Simulation summary

Formula	System	Functional	Remark	Result
Ru(0001), with a quarter layer of O in hcp hollows (2×2)	C atom (in C3H9AlN; bonded to 3 H and N; one of 3 alike) of reacted AlH3(NMe3) (split into C3H11AlN (on O and Ru) and H (on Ru)), coverage 0.99 per nm²	PBEsol ΔSCF on r²SCAN+rVV10 geometries	not checked against measurements; other products may be lower; the hole is probably overscreened in this small cell	core-level C 1s binding-energy shift (relative to C bonded to 3 H and N in gaseous AlH3(NMe3), after adding the adsorbate-free surface's work function) 0.31 eV
hydroxylated α-cristobalite SiO2(101) (single silanols, 4.9 OH/nm²)	C atom (in C2H8NSi; bonded to 2 H, N and C) of the adsorbed product of the step O-SiH2(NEt2)* → O-SiH2(NHEt)* + CH2=CH2 (earlier: SiH2(NEt2)2 binds at O-H and loses NEt2 as HNEt2), areal coverage of 0.61 per square nanometer	r²SCAN ΔSCF on r²SCAN+rVV10 geometries	not checked against measurements; the product may have lower forms	core-level C 1s binding-energy shift (relative to C bonded to 2 H, N and C in gaseous SiH2(NEt2)2) 0.52 eV; initial-state part of the C 1s shift (relative to C bonded to 2 H, N and C in gaseous SiH2(NEt2)2) 0.89 eV; final-state (screening) part of the C 1s shift (relative to C bonded to 2 H, N and C in gaseous SiH2(NEt2)2) -0.37 eV
monoclinic HfO2(-111) hydroxylated to 2.3 bridged and 2.3 terminal OH groups/nm²	C atom (bonded to H, 2 C and Ru; one of 4 alike) of intact adsorbed tricarbonyl(1,3-cyclohexadiene)ruthenium, areal coverage of 0.76 per square nanometer	HSE06 ΔSCF on r²SCAN+rVV10 geometries	not checked against measurements	core-level C 1s binding-energy shift (relative to C bonded to H, 2 C and Ru in gaseous Ru(chd)(CO)3, 1.43, 1.51 and 2.22 Å from its heavy neighbours) -0.19 eV
bare (0001) surface of α-Al2O3	C atom (in C9H24HfN3; bonded to 2 H, N and C; C-N 1.46 Å, C-C 1.52 Å) of the adsorbed product of the step Hf(NEtMe)4 → Hf(NEtMe)3* + NEtMe*, areal coverage of 0.73 per square nanometer	PBEsol ΔSCF on r²SCAN+rVV10 geometries	not checked against measurements; the product may have lower forms	C 1s XPS peak shift in binding energy, referenced to C with bonds to 2 H, N and C in Hf(NEtMe)4 vapour -0.82 eV